r²SCAN run on Ta2C (space group P-3m1), Zn on Ta's site, rich limits set by the pure elements or spontaneous vacancies, ignoring other compounds (remark: not checked against measurements) finished: heat of solution of bulk zinc at the Ta-rich limit = 2.98 eV, heat of solution of bulk zinc at the C-rich limit = 1.89 eV
PBEsol on r2SCAN geometries run on TiSi2 (space group Cmcm), Si-site Mg, lowest of the nonequivalent sites, elemental-reference or zero-vacancy-energy bounds for the rich limits, equilibrium with other compounds disregarded (remark: not checked against measurements) finished: heat of solution of bulk magnesium at the Ti-rich limit = -0.02 eV, heat of solution of bulk magnesium at the Si-rich limit = 0.99 eV
RPBE on r2SCAN geometries run on RhAl (space group Pm-3m), Al-site Mg (remark: not checked against measurements) finished: defect formation energy of dissolved Mg, chemical potentials fixed by bulk Mg and bulk Al = 0.52 eV
r²SCAN run on NbSi2 (space group P6222), interstitial Mg atom (remark: not checked against measurements; it pushes an atom of Si off its site) finished: solution energy of Mg relative to bulk Mg = 4.41 eV
optB86b-vdW on r2SCAN geometries run on NbN (space group P-6m2), Nb-site Ir (remark: not checked against measurements) finished: defect formation energy of dissolved Ir, chemical potentials fixed by bulk Ir and bulk Nb = 4.59 eV
r2SCAN+rVV10 on rescaled r2SCAN geometries run on Ta (space group P42/mnm), interstitial S atom, S absorbed from S2 gas into its preferred site, coordinated to 7 Ta (remark: not checked against measurements) finished: solution energy E_sol excluding zero-point energy = -1.41 eV, solution energy including r2SCAN zero-point energy = -1.36 eV
optB86b-vdW on r2SCAN geometries run on Ni2Si (space group Pnma), interstitial Ta atom (remark: not checked against measurements; the whole cell distorts, so it may depend on the cell's size; it pushes an atom of Ni off its site) finished: solution energy of Ta relative to bulk Ta = 3.57 eV
PBEsol on r2SCAN geometries run on TiAl3 (space group I4/mmm), Al-site Cr, lowest-energy inequivalent site (remark: not checked against measurements) finished: defect formation energy of dissolved Cr, chemical potentials fixed by bulk Cr and bulk Al = 1.63 eV
r2SCAN+rVV10 on r2SCAN geometries run on single interstitial Ag atom in a-HfSiO4, q = -1, EF = Eg/2 above the VBM, average of the lowest-energy sites of all cells (remark: not checked against measurements; a learned potential made the glass) finished: solution energy referenced to bulk Ag = 2.79 eV, dissolution energy with respect to a free Ag atom = -0.38 eV
RPBE on r2SCAN geometries run on HfB2 (space group P6/mmm), Zn on B's site (remark: not checked against measurements; may not be converged with the cell's size) finished: defect formation energy of dissolved Zn, chemical potentials fixed by bulk Zn and bulk B = 3.17 eV
r²SCAN run on W2C (space group P-31m), O bound to the C vacancy, lowest-energy C site, O coordinated by 4 W and 2 C, vacancy formation energy included, O from H2O releasing H2, C referenced to the pure element (remark: not checked against measurements) finished: solution energy E_sol excluding zero-point energy = 1.38 eV, ZPE-corrected solution energy = 1.19 eV
RPBE on rescaled r2SCAN geometries run on RuAl (space group Pm-3m), Br bound to the Ru vacancy, Br adjacent to 8 Al and 6 Ru, including the cost of creating the Ru vacancy, relative to gas-phase Br2 and pure ruthenium (remark: not checked against measurements) finished: solution energy E_sol excluding zero-point energy = 3.65 eV, solution energy including r2SCAN zero-point energy = 3.65 eV